Simulation summary

Q: What does r2SCAN give for NbSiSb [P4/nmm, No. 129]?
A: The ΔH_f is -0.46 eV atom⁻¹.